Calculated properties

Within PBE0-D3(BJ), the gas-phase reaction Sc(SiMe3)3 → Sc(SiMe3)2 + SiMe3 is found to have a Sc-Si distance to the leaving ligand in the reactant of 2.727 Å, a total Wiberg-Mayer bond order to the leaving ligand of 0.81, a relaxed force constant of the bond that breaks of 90 N/m, a Bader charge on the leaving ligand in the reactant of -0.50 e and an electronic dissociation energy to unrelaxed fragments of 218 kJ/mol.